Computed values

We ran HSE06 hybrid DFT on an O vacancy near the interface of orthorhombic HfO2(100) on amorphous SiO2 (3.0 Å into the orthorhombic HfO2 from interface 2, at a site bonded to 4 Hf) (remark: one site in one model; a metastable level; this method missed its lab check) and found that its vertical 0 → -1 transition level above the valence band maximum of orthorhombic HfO₂ is 6.16 eV, its ionic relaxation energy in charge state -1 after a vertical transition from charge state 0 is 0.79 eV, its vertical -1 → 0 transition level above the valence band maximum of orthorhombic HfO₂ is 4.28 eV, its ionic relaxation energy in charge state 0 after a vertical transition from charge state -1 is 1.09 eV and its configuration-coordinate difference ΔQ between the 0 and -1 charge states is 4.7 amu^½ Å.